Q: What does HSE06 hybrid DFT give for the (10-10) facet of In3PAs2 (space group #164) (6.8 Å slab)?
A: The work function is 4.24 eV.

Q: What does PBE0 give for ordered Cs1.5Rb0.5LiSb (space group #6)?
A: The onset of strong absorption (10 per μm) is 2.760 eV, the reflectance at 589 nm is 20.87 %, the refractive index at 589 nm is 2.682, the extinction coefficient at 589 nm is 0.002, the refractive index at 193 nm is 1.096 and the extinction coefficient at 193 nm is 1.046.

Task: estimate the HISS result for Bi substituting for Ge (site 1 of 3) in Sn4Ge3Si3 (space group Cm) (1 in 9).
Answer: density of states within about 0.4 eV of the Fermi level 0.135 states/eV per atom

Q: What does DFT (PBEsol) give for a neutral Pt vacancy (site 1 of 3) in Pt5Cu (space group Cmmm) (36-atom cell, Pt-rich)?
A: The defect formation energy is 1.54 eV.

Q: What does MACE-MPA-0 (machine-learned potential) give for a neutral Si vacancy (V(Si)) in GaRh2YSi (space group #129) (30-atom cell, chemical potentials of the pure elements)?
A: The defect formation energy is 2.82 eV.

Q: What does PBEsol+DMFT give for CoPd2 (space group C2/m)?
A: The largest lasting moment of a d shell in the paramagnet is 1.779 μB and the largest instantaneous moment of a d shell is 1.968 μB.

Q: What does DFT (PBEsol) give for Pt3Co7 (space group #12)?
A: The lowest optical phonon at the zone centre (negative if imaginary) is 94.16 cm⁻¹.

Task: estimate the DFT-LDA result for the (100) facet of PtCaGe (space group #44) (10.8 Å slab).
Answer: density of states within about 0.2 eV of the Fermi level 0.430 states/eV per atom